Computed values

- NbIr2 (I4/mmm): PBEsol+DMFT largest local d moment surviving at long times in the paramagnet 0.094 Bohr magnetons, largest instantaneous d-electron local moment 1.675 Bohr magnetons, effective mass enhancement 1.017
- ordered Mo0.25W0.75O3 (Pm), (001)-plane biaxial strain: +0.8%: HSE06 (remark: doubtful: two programs disagree under PBEsol) smallest first-neighbour distance of tungsten 1.738 angstrom, longest W bond length in the first coordination shell 2.221 angstrom
- calcium lanthanum silver fluoride Ca2LaAgF8 (I4/mmm): RS-DDH theoretical smallest valence-to-conduction band gap at the same k-point 7.991 eV
- MgZn2O3 (I-4m2), at 5 GPa: r²SCAN volume change -3.212 %